Calculated properties

- TlGdS₂ [R3̄m, rhombohedral]: r2SCAN+rVV10 mean on site force constant (Tl) 26 N/m, mean on site force constant (Gd) 131 N/m, mean on site force constant (S) 86 N/m
- IrIn₃ [Pnma, orthorhombic], at T = 300 K: DFT (r2SCAN) frequency below which heat is carried in 100 nm grains (50%) 44 cm-1, frequency below which heat is carried in 100 nm grains (90%) 107 cm-1
- monoclinic sodium manganese dioxide: r2SCAN+U net magnetic moment 0.00 μB/atom
- Sm₂ZrS₅ [Pnma, orthorhombic], at T = 300 K: DFT (r2SCAN) frequency below which heat is carried in 100 nm grains (50%) 54 cm-1, frequency below which heat is carried in 100 nm grains (90%) 150 cm-1
- Ag₂InAlSe₄ [I4̄, tetragonal]: r2SCAN+SOC (remark: The undoped crystal's own electrons and holes change the coefficient by 10 μV/K or more up to 10¹⁸ per cm³ at 900 K, and the second set's often at heavier doping and lower temperature too. Those values hang on the gap, and on giving electrons and holes the same relaxation time. r2SCAN usually makes a gap too narrow. HSE06 gives these bands a gap of 1.57 eV) undoped carriers of each sign (600 K) 1.2e+15 per cm³, undoped carriers of each sign (900 K) 7.5e+16 per cm³
- cadmium metaarsenate [P3̄1m, trigonal]: DFT (r2SCAN) formation energy -1.41 eV/atom
- Lu₃BiO₃ [C2/m, monoclinic], holes: HSE06+SOC Seebeck coefficient at 600 K (doping 1e+18 per cm³) 438 μV/K, Seebeck coefficient at 600 K (doping 1e+19 per cm³) 385 μV/K, Seebeck coefficient at 600 K (doping 1e+20 per cm³) 201 μV/K, Seebeck coefficient at 600 K (doping 1e+21 per cm³) 48 μV/K
- aluminum arsenate [I4̄, tetragonal]: DFT (r2SCAN) (remark: signs depend on the cell's orientation) Pockels coefficient (r63) -1.21 pm/V, Pockels coefficient (r41) -1.06 pm/V, Pockels coefficient (r13) -0.87 pm/V, Pockels coefficient (r51) -0.78 pm/V